crystal; symmetry; system; theory; remark; result
α-Zr2N2S; -; substitutional phosphorus impurity at the nitrogen site, 1 in 12; DFT-PBEsol; -; substitution energy E_sub 4.0 eV
NiIr6Ru; P4/mmm, tetragonal; neutral iridium-on-nickel antisite, 32-atom cell, from the pure elements; optPBE-vdW; doubtful: it includes the strain energy of another functional's geometry; ΔE_f 0.1 eV
InZrSc2; I4/mmm, tetragonal; (1 0 0) slab, 13.1 Å film; DFT-r2SCAN; -; computed E_gap 0.0 eV
Ta3ZrC4; R-3m, rhombohedral; neutral tantalum vacancy defect (site 2 of 2), 32-atom cell, from the pure elements; PET-OMAD-S (machine-learned potential); -; ΔE_f 4.9 eV
monoclinic WZnO4; -; substitutional palladium impurity at the zinc site, 1 in 4; mBEEF; -; "net spin magnetisation per cell 2 μ_B; max. atomic spin moment m_s 1.350 μ_B"
In2Y6C; Fm-3m, cubic; -; DFT-r2SCAN; -; ΔE_f -0.6 eV per atom
Ti8V4Pd3Au; Cm; -; DFT-r2SCAN; -; "calculated density 7.507 g/cm³; mean nearest-neighbour distance 2.535 Å; lattice constant a 9.890 Å; cell parameter along the b axis 9.962 Å; length of lattice vector c 6.991 Å; conventional unit-cell parameter β 134.9 degrees"
Zr3MgN; Pm-3m, cubic; neutral magnesium vacancy defect, 35-atom cell; DFT-PBEsol; -; electronic density of states near the Fermi level (within about 0.4 eV) 0.615 states/eV per atom
Ni2PdCo3; P3m1, trigonal; (11-20) slab, 6.3 Å film; DFT-PBEsol; -; computed E_gap 0.0 eV
BiYO2I2; P4mm, tetragonal; neutral iodine-on-bismuth antisite, 24-atom cell, from the pure elements; DFT-r2SCAN; doubtful: it includes the strain energy of another functional's geometry; ΔE_f 4.1 eV
NaHgPO4; Cmcm; Ge substituting for P, 1 in 4; DFT-r2SCAN; -; "lattice constant a 5.909 Å; cell parameter along the b axis 9.444 Å; length of lattice vector c 6.520 Å; avg. dopant–NN distance (4 neighbors) 1.750 Å; relative change in volume per atom 2.265 %"
AuPdSc2; P4/mmm, tetragonal; neutral scandium-on-gold antisite, 32-atom cell, from the pure elements; SOGGA11; doubtful: it includes the strain energy of another functional's geometry; ΔE_f 2.1 eV